Computed values

According to r2SCAN+rVV10, tetragonal Ca2CuNiGe2 [P-4m2] has a volume of 19.2 Å³/atom.
According to DFT-HSE06, orthorhombic CdSnPAs [I2_12_12_1] ((100)-plane biaxial strain: +1%) has a volume of 27.1 Å³/atom.
According to DFT-r2SCAN, trigonal Sn3Sb2Se6 [P-31m] has a volume of 29.0 Å³/atom.
At the DFT-PBEsol level, trigonal Rb2KCl3 [P-3m1] shows a volume of 33.5 Å³/atom.